aluminum arsenide (AlAs) [F-43m], silicon on the arsenic sublattice at the Al-core 90° Shockley partial dislocation, Burgers vector 1/6⟨112⟩, line along ⟨110⟩, glide plane (111), core structure: glide set, with the double-period reconstruction, one defect per 16.1 Å of line | dielectric-dependent r2SCAN hybrid on r2SCAN geometries (remark: the same calculation in r2SCAN missed its lab check in Si; includes the potential of a charged line, which depends on the cell) | defect–dislocation binding energy at midgap EF, q = +1 at the core and q = -1 in the bulk, positive for attraction: 0.74 eV
aqueous [Co(C4H5O6)(H2O)4]²⁺, octahedral, singlet, ligand bound by 1 alcohol OH and 1 carboxyl O, protonated at alcohol O, carboxyl O and coordinated alcohol O; ligand, in any protonation state: L-tartrate | B3LYP-D4/C-PCM with no outer waters | highest normal-mode frequency (harmonic): 3773 1/cm